Computed values

Task: estimate the Stillinger-Weber (force field) result for the (010) surface plane of ordered Cd0.25Zn0.75S (Amm2) (film thickness 9.3 Å).
Answer: surface energy per unit area 1.2 J/m²

Task: estimate the PBE result for a neutral Al-on-Ga antisite in AlGa2As3 (I-4m2) (54-atom cell, from the pure elements).
Answer: formation energy E_f -0.3 eV

Task: estimate the LDA result for the (10-10) surface plane of indium monobismuthide (P63/mmc) (film thickness 7.2 Å).
Answer: density of states within about 0.2 eV of the Fermi energy 0.524 states/eV per atom

Q: What does PBEsol give for the (100) surface plane of PtPdSi2 (Pmn21) (film thickness 3.6 Å)?
A: The WF is 4.9 eV.